Simulation summary

compound & symmetry & theory & remark & result \\
\hline
Ho$_{2}$Au$_{2}$Sn & #136 & r²SCAN & - & average Bader volume of Ho 16.1 Å³; average Bader volume of Au 26.4 Å³; average Bader volume of Sn 28.9 Å³ \\
Ca2Au6Si3 & P-62m & r²SCAN & metallic, and in good metals electrons carry most of the heat & bulk/shear modulus ratio 3.30; v$_{l}$ 3.56 km/s; transverse elastic wave velocity v$_{t}$ 1.65 km/s; average elastic wave velocity v$_{m}$ 1.86 km/s; θ$_{Debye}$ 205 K; minimum phonon thermal conductivity 0.52 W/(m·K) \\
Nb$_{3}$CSe$_{3}$ & #11 & r²SCAN & - & mean Bader effective charge Q$_{B}$ of Nb 1.52 e; mean Bader effective charge Q$_{B}$ of C -1.91 e; mean Bader effective charge Q$_{B}$ of Se -0.88 e \\
Sr$_{3}$AlN$_{3}$ & #14 & r²SCAN & - & theoretical E$_{g}$ (direct) 2.50 eV \\